Calculated properties

One N2 molecule in normal-density SiO2 continuous random network generated by bond switching (at the bottleneck of one simulation cell, within a ring of 10 Si and 10 O, centered 2.62 Å from the nearest atom of the unperturbed glass, shortest contact N···O 2.61 Å) was studied in r2SCAN on r2SCAN+rVV10 geometries (remark: the same calculation in r2SCAN+rVV10 missed its lab check on average over such films; the glass is a bond-switching model), where its barrier to permeation (highest point of the easiest path through the glass, relative to the free gas) equals 0.50 eV and its barrier to diffusion (highest point of the easiest path through the glass, relative to the lowest site) equals 0.58 eV.